crystal & system & theory & remark & result \\
\hline
Cl-covered Si(001)-2×1, strained by −3.0% in its plane & reaction GeH4(g) + Cl* → H* + GeH3Cl(g) (exchange with a surface group; the two bonds swap partners) at a surface Si atom, 2.22 nm² cell & HSE06-D3(BJ)//r2SCAN+rVV10 & not checked against measurements & surface reaction barrier from the adsorbed reactant, E$_{act}$ 1.71 eV; E$_{TS}$ − E(separated reactants) 1.52 eV; backward barrier from the adsorbed products 1.14 eV \\
SiO$_2$(101) (α-cristobalite, 4.9 Si-H/nm²) & reaction MoOCl4 → MoOCl4* (with its Mo=O added across a bond of the surface's Si, which opens), A = 1.63 nm² per cell & rev-vdW-DF2//r2SCAN+rVV10 & r2SCAN+rVV10 missed its lab check on barriers & E$_{TS}$ − E$_{IS}$, with the adsorbed state as initial state (IS) 1.50 eV; energy of the transition state with respect to the separated reactants 1.07 eV \\